compound	space group	case	functional	result	observed
Lu4HfTi3O14	Cm	-	r2SCAN+U	formation energy from the elements -3.69 eV/atom	-
InS	P63/mmc	-	DD-r2SCANH with spin-orbit coupling	computed energy gap 2.02 eV	InS (orthorhombic, Pnnm): band gap 1.9 eV
spinel MgRh2O4	-	temperature: 300	Boltzmann equation in r2SCAN	average κ_L at room temperature (BTE, r2SCAN) 56.03 W m-1 K-1; κ_lat along the lowest-conductivity axis (T = 300 K, BTE, r²SCAN) 56.03 W m-1 K-1; ratio of κ_L in the most conductive direction to that in the least conductive at room temperature (Boltzmann transport, r²SCAN) 1.00; mean relative phonon linewidth at room temperature (BTE, r2SCAN) 0.46 %; proportion of κ_L due to wave-like phonon tunnelling at room temperature (Boltzmann equation, r2SCAN) 0.70 %	-
CrFe3Si4	P2_1	-	r2SCAN+DMFT at 600 K with a fixed double counting, paramagnetic, with an assumed rate for phonons	dc resistivity ρ at T = 600 K (DMFT) 277 micro-ohm cm	-
Zr5Al2SiN	I4/mcm	-	r²SCAN	formation energy from the elements -0.79 eV/atom	-
Li2CaSe2	P-3m1	-	DD-RSH-CAM with spin-orbit coupling	computed bandgap difference (lowest direct − fundamental, DD-RSH-CAM) 0.45 eV	-
MgZn3O4	P-43m	temperature: 300, grain: 20	Boltzmann equation in PET-MAD, on a structure that the potential relaxed and DFT didn't	direction-averaged κ_L for 20 nm grains at room temperature from the phonon BTE with an MLIP 7.47 W m-1 K-1	-
Ba3Ir2O9	P-6m2	-	HSE	computed E_g^dir 2.16 eV; crystallographic density D_x 7.43 g cm⁻³; signed distance to the hull of all other phases (positive above) 15 meV/atom	-
OsPtP4	P21/c	-	r²SCAN	formation energy from the elements -0.55 eV/atom	-
Cs5GeSbAs2	Pnma	-	HSE	computed energy gap 1.11 eV	-
Hg5SeS4	P3m1	-	Meep, on r2SCAN+rVV10	contrast for dense lines and spaces on the mask 99.8 %; reticle-induced offset in best focus between two pitches 11.1 nm	-
NaCr3Te3	P63/m	-	r²SCAN	average volume per atom 25.1 Å3/atom	-
Au3InO6	R-3m	temperature: 300	derived from AMSET without the carriers' screening of phonons (r2SCAN's bands fitted to HSE06's, with spin-orbit coupling), and from the phonons' Boltzmann equation (r2SCAN+rVV10)	n-type zT_max at 900 K with κ_lat extrapolated from 300 K 0.11	-
AlIrSe3	R3m	-	r2SCAN+rVV10	formation energy from the elements -0.62 eV/atom	-
Sr2Rh4IrB4	Fmmm	-	r²SCAN	crystallographic density D_x 8.72 g cm⁻³; signed distance to the hull of all other phases (positive above) 4 meV/atom; cohesive energy 5.85 eV/atom; DOS at E_F 0.37 per eV per atom	-
Cd2PCl	I-42d	-	r2SCAN+rVV10	average volume per atom 27.3 Å3/atom	-